Computed values

r²SCAN gives hexagonal Zr3Sc (P63/mmc) a clean-limit coherence length (r2SCAN) of 564 nm, a λ_L (clean limit, r2SCAN) of 74 nm, an electron–phonon coupling constant times mean square phonon energy of 126.7 meV² and an ω_log (r2SCAN) of 15.3 meV.
r²SCAN predicts that cubic InCu4Mg (F-43m) has a clean-limit coherence length (r2SCAN) of 6357 nm, a λ_L (clean limit, r2SCAN) of 34 nm, an electron–phonon coupling constant times mean square phonon energy in r2SCAN of 104 meV² and an ω_log (r2SCAN) of 13.7 meV.
r²SCAN gives orthorhombic RhCaAs2 (Pnma) a clean-limit coherence length (r2SCAN) of 828 nm, a λ_L (clean limit, r2SCAN) of 78 nm, an electron–phonon coupling constant times mean square phonon energy in r2SCAN of 137 meV² and an ω_log (r2SCAN) of 15.1 meV.
r²SCAN predicts that orthorhombic CdEr4S2 (Cmcm) has a clean-limit coherence length (r2SCAN) of 1702 nm, a λ_L (clean limit, r2SCAN) of 88 nm, an electron–phonon coupling constant times mean square phonon energy in r2SCAN of 102 meV² and a logarithmic average phonon frequency ω_log of 10.8 meV.
r²SCAN gives tetragonal Tb4N3 (I4/mmm) a clean-limit coherence length (r2SCAN) of 5589 nm, a λ_L (clean limit, r2SCAN) of 61 nm, an electron–phonon coupling constant times mean square phonon energy in r2SCAN of 383 meV², an ω_log (r2SCAN) of 25.5 meV and a J_d (clean limit) of 0.48 MA/cm².
r²SCAN predicts that Hf2SnC MAX phase (P63/mmc) has a clean-limit coherence length (r2SCAN) of 1619 nm, a λ_L (clean limit, r2SCAN) of 44 nm, an electron–phonon coupling constant times mean square phonon energy in r2SCAN of 345 meV² and a logarithmic average phonon frequency ω_log of 17.8 meV.